LAK ΔSCF on r²SCAN geometries gives an O atom (neighbours Ga at 1.85 Å (which has 4 O), Ga at 1.89 Å (4 O), In at 2.09 Å (5 O)) in a-InGaZnO₄ (cooling rate 270 K/ps) (quenched sample no. 6, free of defects) (remark: not checked against measurements; a learned potential made the glass) a core-level O 1s binding-energy shift (relative to its element's mean in the defect-free film) of 0.45 eV.